Relaxed structures from a DFT study of Cd on Si's site in SiO2 (P3221)

They can include metastable forms, forms that only their symmetry keeps from distorting, and reference structures, such as a clean host or a free molecule. Many lattices were held, and may come from another functional. Learned potentials proposed many of the starting structures, and made any amorphous part.

A supercell with the defect (1 Cd, 96 O and 47 Si atoms, charge +1, net moment 3 μB), relaxed in HSE06:
144
Lattice="-12.2981 4.2602 0 -2.4596 -12.7805 0 7.3788 4.2602 10.8321" pbc="T T T"
Si -8.567 -6.301 0.034
Si -3.621 -6.262 0.021
Si -8.537 2.212 0.009
Si -13.36 -6.266 0.073
O -4.629 -10.282 0.607
O -9.524 -1.679 0.591
O -4.541 -1.716 0.604
O -11.985 2.511 0.62
O -7.125 -6.021 0.69
O -2.179 -5.985 0.717
O -7.089 2.461 0.662
O -11.953 -6.054 0.851
O -2.161 -11.036 1.136
O -9.538 -6.995 1.114
O -7.017 -2.4 1.091
O -4.619 1.744 1.147
O -4.639 -6.74 1.166
O -2.121 -2.502 1.169
O -11.966 -2.415 1.231
O -9.558 1.706 1.157
Si -8.465 -2.166 1.708
Si -3.614 -10.752 1.763
Si -6.094 -6.515 1.825
Si -3.581 -2.235 1.794
Si -11.015 1.961 1.787
Si -6.066 1.981 1.811
Si -10.937 -6.833 1.902
Si -1.171 -6.416 1.86
O -9.111 -3.65 2.138
O -9.117 4.514 2.291
O 0.732 -3.702 2.384
O -4.152 -3.609 2.411
O -6.56 -7.914 2.467
O -1.48 -7.865 2.548
O -6.586 0.596 2.456
O -1.67 0.687 2.48
Cd -11.348 -4.075 2.774
O -3.508 -9.557 2.85
O -6.004 -5.386 2.972
O 1.296 -1.287 3.046
O -8.425 -1.197 2.977
O -3.506 -1.126 2.963
O -5.975 3.094 2.974
O -1.088 -5.373 3.075
O -10.837 -5.975 3.242
Si -7.504 -8.54 3.616
Si -2.57 -8.517 3.616
Si -5.064 -4.235 3.585
Si -0.172 -4.163 3.632
Si -7.506 -0.021 3.624
Si -2.609 0.039 3.618
Si -10.006 4.123 3.59
O -8.446 -7.4 4.243
O -3.465 -7.35 4.248
O -1.108 -3.018 4.235
O 1.414 1.072 4.199
O -5.998 -3.106 4.25
O -10.783 -2.66 4.29
O -8.487 1.083 4.256
O -3.584 1.149 4.253
O -1.654 -9.223 4.729
O -9.028 -4.814 4.66
O -4.098 -4.847 4.722
O 0.79 -4.686 4.842
O -6.582 -0.62 4.795
O -1.671 -0.54 4.801
O -9.055 3.581 4.773
O -4.117 3.643 4.795
Si -8.559 -6.255 5.358
Si -3.607 -6.217 5.398
Si -6.072 -2.008 5.428
Si -1.155 -1.924 5.431
Si -8.538 2.204 5.422
Si 1.304 2.161 5.384
Si -3.621 2.251 5.432
Si 1.342 -5.968 5.637
O -7.125 -5.955 6.04
O -2.163 -5.948 6.06
O -4.631 -1.766 6.096
O 0.308 -1.731 6.073
O -7.081 2.426 6.062
O -2.16 2.452 6.077
O 2.706 2.478 6.091
O -9.525 -1.524 6.3
O -4.651 -6.714 6.521
O 0.272 1.652 6.516
O -7.105 6.037 6.517
O 0.296 -6.627 6.644
O -7.105 -2.52 6.558
O 2.753 -2.544 6.583
O -2.151 -2.445 6.585
O -4.61 1.756 6.604
Si -6.099 -6.457 7.187
Si -1.198 -6.449 7.247
Si 1.304 -2.271 7.223
Si -3.605 -2.247 7.243
Si -1.144 1.947 7.224
Si -6.069 1.99 7.235
Si 3.758 1.989 7.204
Si -8.483 -2.234 7.328
O -1.704 -7.86 7.808
O 0.775 -3.674 7.828
O 3.282 0.587 7.842
O -4.143 4.939 7.847
O 3.218 -7.891 7.85
O -4.073 -3.65 7.874
O -6.538 0.618 7.934
O -1.664 0.605 7.956
O -6.011 -5.337 8.347
O -1.155 -5.359 8.427
O 1.399 -1.17 8.4
O -3.563 -1.135 8.416
O -1.025 3.089 8.357
O 3.841 3.101 8.375
O -6.019 3.156 8.354
O 4.014 -5.493 8.568
Si 2.292 -8.52 9.02
Si -5.025 -4.259 9.027
Si -0.161 -4.238 9.023
Si 2.348 -0.019 9.006
Si -5.096 4.311 8.984
Si -0.121 4.258 8.989
Si -7.4 -0.016 9.137
Si -2.631 -0.012 9.089
O 1.348 -7.373 9.641
O -1.048 -3.037 9.608
O 1.434 1.14 9.65
O -6.027 5.44 9.644
O -5.883 -3.078 9.708
O -3.576 1.143 9.727
O -1.081 5.34 9.689
O 3.914 -3.162 9.754
O 0.893 3.672 10.097
O -4.121 -4.94 10.169
O 0.761 -4.872 10.183
O 3.286 -0.634 10.166
O -4.184 3.674 10.17
O 5.691 3.668 10.195
O -6.417 -0.568 10.3
O -1.779 -0.636 10.315
Si 1.287 -6.262 10.812
Si -3.615 2.328 10.806
Si 1.4 2.304 10.763
Si 6.226 2.285 10.821

A supercell with the defect (1 Cd, 96 O and 47 Si atoms, charge +1, net moment 1 μB), relaxed in HSE06:
144
Lattice="-12.2981 4.2602 0 -2.4596 -12.7805 0 7.3788 4.2602 10.8321" pbc="T T T"
Si -13.402 -6.275 0.013
Si -3.599 -6.257 0.027
Si -10.973 -1.979 -0.001
Si -8.573 2.247 0.037
O -11.985 2.751 0.518
O -4.633 -10.262 0.623
O -4.613 -1.759 0.605
O -11.943 -6.14 0.668
O -7.089 -6.031 0.671
O -2.164 -5.968 0.704
O -9.526 -1.744 0.678
O -7.11 2.464 0.666
O -2.166 -11.004 1.128
O -9.502 -6.951 1.119
O -2.116 -2.377 1.111
O -4.632 1.783 1.142
O -4.615 -6.776 1.161
O -7.051 -2.526 1.18
O -11.987 -2.443 1.17
O -9.589 1.857 1.231
Si -11.084 2.156 1.708
Si -3.62 -10.752 1.777
Si -10.947 -6.719 1.783
Si -6.061 -6.518 1.816
Si -1.14 -6.501 1.828
Si -8.501 -2.259 1.804
Si -3.585 -2.211 1.762
Si -6.077 1.996 1.814
O 0.497 -3.503 2.127
O -9.03 -3.668 2.423
O -4.043 -3.619 2.407
O -1.671 0.652 2.441
O -11.545 -8.051 2.453
O -6.58 -7.887 2.48
O -1.632 -7.879 2.483
O -6.566 0.603 2.471
O -3.539 -9.624 2.927
O -5.945 -5.371 2.947
O -3.544 -1.105 2.939
O -10.798 -5.617 2.958
O -1.053 -5.394 3.028
O -8.437 -1.184 3.011
O 1.236 -1.149 3.004
O -5.999 3.121 2.972
Si -0.322 -4.024 3.39
Si -9.912 -4.429 3.517
Si -7.528 -8.516 3.621
Si -2.601 -8.515 3.612
Si -4.97 -4.252 3.571
Si -7.487 -0.025 3.633
Si -2.627 0.05 3.591
Si -10.056 4.207 3.641
O -10.958 -3.185 3.9
O -8.477 -7.368 4.249
O -5.904 -3.111 4.227
O -1.245 -3.03 4.225
O -3.576 1.186 4.218
O -3.528 -7.376 4.263
O -8.44 1.1 4.272
O 1.337 1.118 4.264
O 0.93 -4.212 4.492
O -4.027 -4.862 4.726
O -1.681 -9.163 4.766
O -9.072 -4.873 4.802
O -6.564 -0.655 4.8
O -1.711 -0.544 4.79
O -9.136 3.571 4.799
O -4.144 3.666 4.801
Si -8.542 -6.28 5.437
Si -3.556 -6.244 5.415
Si -5.971 -2.02 5.402
Si -1.194 -1.919 5.43
Si -8.562 2.21 5.436
Si 1.268 2.238 5.428
Si -3.631 2.269 5.416
Cd 1.235 -6.015 5.557
O 0.295 -1.756 6.017
O 2.746 2.458 6.025
O -7.089 -6.012 6.059
O -2.093 -6.039 6.064
O -4.543 -1.729 6.066
O -7.129 2.497 6.105
O -2.18 2.458 6.084
O -9.027 -1.334 6.192
O -4.601 -6.692 6.56
O -6.93 -2.622 6.588
O 2.723 -2.591 6.574
O -2.123 -2.46 6.625
O -4.648 1.756 6.557
O 0.275 1.771 6.615
O -7.095 6.005 6.583
O 0.237 -7.06 6.919
Si -6.059 -6.498 7.205
Si 1.266 -2.299 7.197
Si -6.08 2.02 7.233
Si 3.733 1.984 7.205
Si -1.23 -6.614 7.327
Si -3.588 -2.254 7.26
Si -1.195 1.947 7.257
Si -8.28 -2.275 7.368
O 3.166 -7.826 7.752
O 0.709 -3.718 7.756
O -4.097 4.891 7.845
O -1.98 -7.913 7.898
O -4.118 -3.652 7.851
O -1.678 0.534 7.877
O -6.56 0.627 7.896
O 3.214 0.608 7.861
O 3.792 3.135 8.332
O -6.02 -5.376 8.366
O -1.198 -5.428 8.448
O -3.568 -1.167 8.448
O 1.367 -1.203 8.376
O -5.986 3.147 8.383
O -1.21 3.004 8.48
O 4.049 -5.51 8.59
Si 2.241 -8.471 8.937
Si -5.058 -4.262 9.015
Si -0.196 -4.295 8.987
Si 2.292 -0.041 9.016
Si -5.031 4.284 9.013
Si -7.388 0.02 9.131
Si -2.611 -0.03 9.072
Si -0.309 4.185 9.104
O -5.986 -3.096 9.644
O -1.05 -3.078 9.598
O 1.343 -7.356 9.652
O 3.909 -3.148 9.734
O -3.524 1.138 9.699
O 1.352 1.085 9.681
O -5.947 5.437 9.665
O -1.236 5.29 9.817
O 5.696 3.702 10.047
O 0.782 -4.861 10.143
O -4.127 -4.903 10.166
O 3.248 -0.651 10.165
O 0.733 3.593 10.189
O -4.094 3.653 10.165
O -6.408 -0.555 10.269
O -1.713 -0.648 10.266
Si 6.239 2.367 10.744
Si 1.289 -6.239 10.812
Si -1.145 -2.048 10.829
Si 1.304 2.229 10.818
